Simulation summary

HSE06 predicts that Cd2P3I (space group C2/c) has a net spin moment of 0.00 Bohr magnetons per atom.

r²SCAN gives Li2Pd2Sn (space group #166) a solar absorptance αs (flat surface) of 27 %, a localised surface plasmon Q factor (−ε1/ε2) for 633 nm light of 1.52, a reflectivity R(λ = 633 nm) of 76 %, a T_vis (daylight, 10 nm thick film) of 47 %, a reflectance difference between polarizations at 633 nm of 11 points and an ωp,mid/ωp,max (principal values) of 1.

r2SCAN+rVV10 gives Sc4OSe5 (space group #12) an atomic volume of 22.6 Å3/atom.

r2SCAN+rVV10 predicts that La2TeI (space group #166) has a density ρ of 6.56 g/cc, an energy relative to competing phases of 70 meV atom⁻¹, a cohesion energy of 4.60 eV atom⁻¹ and a total density of states (TDOS) at EF of 0.78 per eV per atom.

r2SCAN+rVV10 predicts that Be(OH)F (space group #19) has an atomic volume of 7.9 Å3/atom.

anisotropic Eliashberg theory in PBEsol gives LiCoTaSe4 (space group #160) an anisotropic Eliashberg Tc of 8.4 K.

r2SCAN with independent particles and HSE06's gap, at 589 nm gives anosovite-type tantalum(V) nitride a birefringence Δn at 589 nm for a photon energy below the direct gap of 0.174 and an index of refraction at λ = 589 nm (if hν is below the direct bandgap) of 3.21.

r2SCAN+rVV10 predicts that TeCl (space group #12) has a minimum optical phonon frequency at q = 0 of 42 cm⁻¹, a wavenumber of the highest vibrational mode at the Brillouin zone center with TO–LO splitting of 325 cm⁻¹, a combined spectral width of the hyperbolic regions of 185 cm⁻¹ and a lowest polar transverse optical phonon frequency ωTO of 58 cm⁻¹.